Computed values

DFT (r2SCAN) run on TiTaPdAu in P4mm finished: plasma frequency = 4.30 eV, rms Fermi velocity = 5.26 ×10⁵ m/s, resistivity times mean free path = 14.3 ×10⁻¹⁶ Ω m², lowest plasma frequency = 3.21 eV, highest plasma frequency = 4.76 eV, resistivity times mean free path along best axis = 11.6 ×10⁻¹⁶ Ω m²
DFT (r2SCAN) run on Ni3Bi2 in Ibam finished: volume = 19.6 Å³/atom
DFT (r2SCAN) run on Mg6IrZn5 in P2/m finished: permittivity at 633 nm (ε1) = -23, permittivity at 633 nm (ε2) = 22
hybrid DFT (HSE06) run on MgCoF5 in P2_1/c finished: sizes of the largest moments within atomic spheres (Co) = 3.17 μB, sizes of the largest moments within atomic spheres (F) = 0.14 μB
DFT (r2SCAN) run on KEu(SO4)F in P-1, 151Eu Mössbauer spectrum finished: isomer shift against EuF3 (Eu) = -14.7 mm/s, quadrupole coupling (Eu) = -13.07 mm/s, field gradient Vzz (Eu) = -10.4 ×10²¹ V/m², field gradient's asymmetry (Eu) = 0.57
r²SCAN+rVV10 run on C24H16Cl2CuN2O4 in P-1 finished: elastic constant (C24) = -1.0 GPa, elastic constant (C25) = -0.5 GPa, elastic constant (C26) = -28.6 GPa, elastic constant (C34) = 1.2 GPa, elastic constant (C35) = 11.7 GPa, elastic constant (C36) = 3.0 GPa
DFT (r2SCAN) run on BaPr2ZnO5 in I4/mcm finished: electron density of states mass = 0.85 m_e, effective density of conduction states at 300 K = 2e+19 per cm³, distance to the next conduction band = 0.91 eV, hole mass = 1.5 m_e, hole density of states mass = 2.5 m_e, effective density of valence states at 300 K = 1e+20 per cm³
r²SCAN+rVV10 run on C16H10F4O2S2 in C2/c finished: volume = 10.9 Å³/atom
DFT (r2SCAN) run on Y5Cu4Au in P4/mmm finished: absorption of a small sphere in water (400 to 700 nm) = 30 μm²/μm³, absorption of a small sphere in water (700 to 1350 nm) = 6.0 μm²/μm³
r²SCAN+rVV10 run on La4PSe3 in I4/mmm finished: shear modulus = 41.0 GPa, Young's modulus = 104 GPa, Poisson ratio = 0.27, density = 6.12 g/cm³, hydrostatic bulk modulus = 76.8 GPa, universal anisotropy index = 2.0
r²SCAN shifted to the HSE06 gap run on YTiF7 in P2_1/c finished: refractive index at long wavelengths = 1.55, electronic permittivity = 2.41, refractive index at 589 nm = 1.57, birefringence at long wavelengths = 0.015, birefringence at 589 nm = 0.016, Abbe number = 53
r²SCAN with spin–orbit coupling run on Rb2HgO in Cm finished: valence spin splitting = 49 meV, conduction spin splitting = 79 meV, conduction spin splitting coefficient α = 0.44 eV Å
r²SCAN+rVV10 run on Th3BSe2 in C2/m finished: colour CIELAB (L*) = 65, colour CIELAB (a*) = -2, colour CIELAB (b*) = 6, colour CIELAB (C*) = 6
DFT (r2SCAN) run on La3Mg3PdAu2 in P-62m finished: reflectance (450 nm) = 53 %, reflectance (550 nm) = 61 %, reflectance (633 nm) = 61 %, reflectance (650 nm) = 62 %
r²SCAN+rVV10 run on C4H14MgN2O10P2 in P2_1 finished: bulk modulus = 34 GPa
DFT (r2SCAN) run on Sr4IrZn3 in Pmm2 finished: permittivity at 633 nm (ε1) = -4.2, permittivity at 633 nm (ε2) = 11